{"formula": "SnRh3", "sg": "#139", "case": "Ga atom occupying a Sn lattice site (Ga_Sn), 1 of 8 replaced", "xc": "PET-OMat-S (machine-learned potential)", "substitution energy E_sub [eV]": -0.20}
{"formula": "Pd3PtP", "sg": "#12", "case": "Ir atom occupying a Pt lattice site (Ir_Pt), 1 of 6 replaced", "xc": "HSE06", "substitution energy E_sub [eV]": 0.77}
{"formula": "NaCl-type InTe", "case": "Au atom occupying an In lattice site (Au_In), 1 of 16 replaced", "xc": "vdW-DF-C09", "remark": "doubtful: it includes the strain energy of another functional's geometry", "substitution energy E_sub [eV]": 0.77}
{"formula": "beta-MoB2", "case": "Hf atom occupying a Mo lattice site (Hf_Mo), 1 of 8 replaced", "xc": "PET-MAD-S 1.6 (machine-learned potential)", "substitution energy E_sub [eV]": -1.04}
{"formula": "PdCa4O6", "sg": "#167", "case": "S atom occupying an O lattice site (S_O), 1 of 24 replaced", "xc": "MS0", "remark": "doubtful: it includes the strain energy of another functional's geometry", "substitution energy E_sub [eV]": 2.97}
{"formula": "AgH4WNS4", "sg": "#82", "case": "Se atom occupying a N lattice site (Se_N), 1 of 4 replaced", "xc": "vdW-DF", "remark": "doubtful: it includes the strain energy of another functional's geometry", "substitution energy E_sub [eV]": 3.45}
{"formula": "CuIr5MoW5", "sg": "#6", "case": "Ta atom occupying a W lattice site (Ta_W) (site 5 of 5), 1 of 10 replaced", "xc": "PBEsol", "substitution energy E_sub [eV]": -0.51}
{"formula": "Pt8Sc2As", "sg": "#123", "case": "P atom occupying an As lattice site (P_As), 1 of 4 replaced", "xc": "HSE06", "remark": "doubtful: it includes the strain energy of another functional's geometry", "substitution energy E_sub [eV]": -0.57}
{"formula": "SnIn2MgAs4", "sg": "#121", "case": "Ag atom occupying a Mg lattice site (Ag_Mg), 1 of 5 replaced", "xc": "vdW-DF", "remark": "doubtful: it includes the strain energy of another functional's geometry", "substitution energy E_sub [eV]": 2.22}
{"formula": "Nb2CaSrO6", "sg": "#121", "case": "Mg atom occupying a Ca lattice site (Mg_Ca), 1 of 4 replaced", "xc": "r2SCAN", "substitution energy E_sub [eV]": 2.38}
{"formula": "antiperovskite ZnNi3C", "case": "Li atom occupying a Zn lattice site (Li_Zn), 1 of 8 replaced", "xc": "PET-OMAD-S (machine-learned potential)", "substitution energy E_sub [eV]": -0.10}
{"formula": "Co4NiCu", "sg": "R3", "case": "Al substituting for Co (next to 6 Co, 3 Cu and 3 Ni), 1 in 16", "xc": "PBEsol", "substitution energy E_sub [eV]": -1.07}
{"formula": "PtPdSb2", "sg": "#164", "case": "Sn atom occupying a Sb lattice site (Sn_Sb), 1 of 18 replaced", "xc": "HSE06", "substitution energy E_sub [eV]": -0.23}
{"formula": "1T-PdTe2", "case": "Cl atom occupying a Te lattice site (Cl_Te), 1 of 36 replaced", "xc": "PET-OMat-S (machine-learned potential)", "substitution energy E_sub [eV]": -0.30}
{"formula": "Cu2CaSi", "sg": "#194", "case": "Ag atom occupying a Cu lattice site (Ag_Cu), 1 of 16 replaced", "xc": "PET-OMat-S (machine-learned potential)", "substitution energy E_sub [eV]": 0.47}
{"formula": "AlMnV4", "sg": "#123", "case": "Zr atom occupying a vanadium lattice site (Zr_V) (next to 4 Al, 1 Mn and 9 V), 1 of 16 replaced", "xc": "vdW-DF-cx", "remark": "doubtful: it includes the strain energy of another functional's geometry", "substitution energy E_sub [eV]": 0.45}
{"formula": "kotulskite (PdTe)", "case": "S atom occupying a Te lattice site (S_Te), 1 of 16 replaced", "xc": "PET-MAD-S 1.6 (machine-learned potential)", "substitution energy E_sub [eV]": 0.56}
{"formula": "NiCuP", "sg": "#216", "case": "Co atom occupying a Ni lattice site (Co_Ni), 1 of 8 replaced", "xc": "HSE06", "remark": "doubtful: it includes the strain energy of another functional's geometry", "substitution energy E_sub [eV]": 0.80}
{"formula": "In2V4CN", "sg": "#164", "case": "P atom occupying a C lattice site (P_C), 1 of 4 replaced", "xc": "PBEsol", "substitution energy E_sub [eV]": 1.13}
{"formula": "CrWCN", "sg": "P3m1", "case": "S substituting for N, 1 in 9", "xc": "PBEsol", "substitution energy E_sub [eV]": 1.82}
{"formula": "Al2Ti", "sg": "#65", "case": "Sn atom occupying an Al lattice site (Sn_Al) (site 1 of 3), 1 of 24 replaced", "xc": "rMS-RPBEl", "remark": "doubtful: it includes the strain energy of another functional's geometry", "substitution energy E_sub [eV]": 0.59}
{"formula": "InZn2PN4", "sg": "#31", "case": "Hg atom occupying an In lattice site (Hg_In), 1 of 4 replaced", "xc": "r2SCAN", "substitution energy E_sub [eV]": 3.48}
{"formula": "Zr3S2Se4", "case": "Sb atom occupying a Se lattice site (Sb_Se) (site 1 of 2) in a sheet, 1 of 12 replaced", "xc": "vdW-DF-cx", "remark": "doubtful", "substitution energy E_sub [eV]": 2.54}
{"formula": "AuPtCa2N", "sg": "#123", "case": "S atom occupying a N lattice site (S_N), 1 of 8 replaced", "xc": "PET-MAD-S 1.6 (machine-learned potential)", "substitution energy E_sub [eV]": -0.61}
{"formula": "Pt5ZrSb", "sg": "#123", "case": "Hf atom occupying a Zr lattice site (Hf_Zr), 1 of 4 replaced", "xc": "r2SCAN", "substitution energy E_sub [eV]": -0.11}
{"formula": "TiHf2Te6", "sg": "#164", "case": "Se atom occupying a Te lattice site (Se_Te) (site 1 of 3), 1 of 24 replaced", "xc": "BEEF-vdW", "substitution energy E_sub [eV]": -0.78}
{"formula": "Pd4SiP", "sg": "#70", "case": "Pb atom occupying a Si lattice site (Pb_Si), 1 of 4 replaced", "xc": "vdW-DF-cx", "remark": "doubtful: it includes the strain energy of another functional's geometry", "substitution energy E_sub [eV]": 1.95}
{"formula": "SnZnAg2S4", "sg": "#121", "case": "Ti atom occupying a Sn lattice site (Ti_Sn), 1 of 4 replaced", "xc": "r²SCAN+rVV10+SOC", "substitution energy E_sub [eV]": -2.61}
{"formula": "InCu3BaS4", "sg": "#40", "case": "Cd atom occupying an In lattice site (Cd_In), 1 of 4 replaced", "xc": "r2SCAN", "substitution energy E_sub [eV]": 0.43}
{"formula": "Sb3Te2", "sg": "#166", "case": "P atom occupying a Te lattice site (P_Te), 1 of 26 replaced", "xc": "PBEsol", "substitution energy E_sub [eV]": 0.89}
{"formula": "monoclinic Ga2S3", "sg": "Cc", "case": "Al substituting for Ga (site 1 of 2), 1 in 16", "xc": "BEEF-vdW", "remark": "doubtful: it includes the strain energy of another functional's geometry", "substitution energy E_sub [eV]": -1.02}
{"formula": "Al13Co4", "sg": "#58", "case": "Ga atom occupying an Al lattice site (Ga_Al) (site 8 of 15), 1 of 78 replaced", "xc": "r²SCAN+rVV10", "substitution energy E_sub [eV]": 0.32}